DFT results

oxygen vacancy (V_O) close to the interface between amorphous HfO2 and amorphous SiO2, 5.5 Å into the a-HfO2 from interface 1
functional: HISS
remark: one site in one model; shallow levels aren't counted; a lower structure may be missing
stable charge with the Fermi level at the VBM of amorphous HfO2: 2 e
stable charge with the Fermi level at the CBM of amorphous HfO2: 0.00 e